Calculated properties

crystal  system  functional  remark  result
surface-hydroxylated (0001) α-Al$_{2}$O$_{3}$ (areal density of bridging OH = 15.3 nm⁻²)  surface O atom (bonded to H and 2 Al, and to Zr of the adsorbate; donating 2 H bonds to O; 0.1 Å above the adsorbate-free surface's top heavy atom) beside intact adsorbed Zr(NEtMe)4, at a coverage of 0.73/nm²  HSE06 ΔSCF on r2SCAN+rVV10 geometries  its lab check passed, but had no case like this  BE(O 1s) relative to E$_{vac}$ of the surface prior to adsorption (single-line experimental calibration) 535.43 eV; O 1s binding energy shift relative to the substrate peak 1.27 eV
dried amorphous SiO2, with strained, exposed Si and 1.4 free OH per nm²  surface O atom (bonded to H and Si; donating an H bond to O; 1.9 Å below the adsorbate-free surface's top heavy atom) beside reacted iPrOH (split into C3H7O (on Si) and H (on O)), coverage 0.69 per nm²  PBEsol ΔSCF on r2SCAN+rVV10 geometries  its lab check passed, but had no case like this; one small patch, and a learned potential made the glass; the surface is metastable, as it has a lower form; other products may be lower  BE(O 1s) relative to E$_{vac}$ of the surface prior to adsorption (single-line experimental calibration) 537.78 eV; O 1s binding energy shift relative to the substrate peak -0.39 eV
surface-hydroxylated m-HfO$_{2}$($\bar{1}$11) (2.3 OH_t and 2.3 OH_br per nm²)  O atom (in ClHHfO; bonded to H and Hf, and to Hf of the surface) of the adsorbed product of the step (O)2HfCl2* + H2O → (O)2HfCl(OH)* + HCl (earlier: HfCl4 binds at O-H and loses Cl as HCl, then the grafted group loses Cl as HCl to another O-H), at a coverage of 0.76/nm²  HSE06 ΔSCF on r2SCAN+rVV10 geometries  its lab check passed, but had no case like this; the product may have lower forms  BE(O 1s) relative to E$_{vac}$ of the surface prior to adsorption (single-line experimental calibration) 537.44 eV; O 1s binding energy shift relative to the substrate peak 2.25 eV
Si(100)-(2×1), with one H on each dimer atom  O atom (in C4H10AlO; bonded to C and Al) of the adsorbed product of the step Si-H* + AlMe2(OiPr) → Si-AlMe(OiPr)* + CH4, coverage 0.85 per nm²  HSE06 ΔSCF on r2SCAN+rVV10 geometries  its lab check passed, but had no case like this; the product may have lower forms  BE(O 1s) relative to E$_{vac}$ of the surface prior to adsorption (single-line experimental calibration) 535.71 eV
clean a-InGaZnO$_{4}$ slab  O atom (bonded to H and O, and to Zn of the surface; donating an H bond to O) of intact adsorbed H2O2, at a coverage of 0.86/nm²  HSE06 ΔSCF on r2SCAN+rVV10 geometries  its lab check passed, but had no case like this; one small patch, and a learned potential made the glass; at best metastable, as a reacted form is lower; less sure, as electrons probably drifted into a level that the hole pulls down  BE(O 1s) relative to E$_{vac}$ of the surface prior to adsorption (single-line experimental calibration) 539.59 eV; O 1s binding energy shift relative to the substrate peak 3.55 eV
uncovered (0001) face of ruthenium  O atom (in C5O5W; bonded to C, and to Ru of the surface; O-C 1.25 Å, O-surface Ru 2.16 Å) of reacted W(CO)6 (split into C5O5W (on Ru) and CO (on Ru)), at a coverage of 0.99/nm²  RPBE ΔSCF on r2SCAN+rVV10 geometries  its lab check passed, but had no case like this; other products may be lower  O 1s core-electron binding energy (CEBE) from E$_{F}$ on a scale anchored to one measured line 530.63 eV
bare NiSi(010), in the setting Pnma, whose b is the shortest axis  O atom (bonded to 2 Si of the surface) of reacted RuO4 (split into O3Ru (on Ni and Si) and O (on Si)), coverage 0.89 per nm²  RPBE ΔSCF on r2SCAN+rVV10 geometries  its lab check passed, but had no case like this; the thin slab distorts; the surface is metastable, as it has a lower form; other products may be lower  O 1s core-electron binding energy (CEBE) from E$_{F}$ on a scale anchored to one measured line 530.54 eV
bare monoclinic ZrO2(-111)  surface O atom (bonded to 3 Zr, and to Zr of the adsorbate; 0.5 Å below the adsorbate-free surface's top heavy atom; one of 2 alike) beside reacted Zr(NMe2)4 (split into C6H18N3Zr (on O and Zr) and C2H6N (on Zr)), coverage 0.75 per nm²  HSE06 ΔSCF on r2SCAN+rVV10 geometries  its lab check passed, but had no case like this; other products may be lower  BE(O 1s) relative to E$_{vac}$ of the surface prior to adsorption (single-line experimental calibration) 535.11 eV; O 1s binding energy shift relative to the substrate peak -0.06 eV
Ir(111), with a quarter layer of O in fcc hollows (2×2)  surface O atom (bonded to Ir, and to C of the adsorbate; 0.8 Å above the adsorbate-free surface's top heavy atom) beside intact adsorbed benzene, coverage 0.98 per nm²  r2SCAN ΔSCF on r2SCAN+rVV10 geometries  its lab check passed, but had no case like this; a bond of the surface opens  O 1s core-electron binding energy (CEBE) from E$_{F}$ on a scale anchored to one measured line 529.60 eV